First-principles data

DFT-r2SCAN predicts that an O atom (bonded to 2 In and 2 Zn; 3.84 Å from the defect) at interstitial H (charge +1; as a hydroxyl; nearest metals Ga at 2.3 Å, Ga at 2.7 Å, In at 2.8 Å, Zn at 2.9 Å and In at 3.0 Å) in amorphous InGaZnO4 (cooled at 3 K/ps) (remark: such values missed their lab check; a learned potential made the glass; includes a lasting rearrangement of the glass) has a ¹⁷O C_Q of 2.30 MHz and a quadrupolar asymmetry parameter η_Q of 0.78.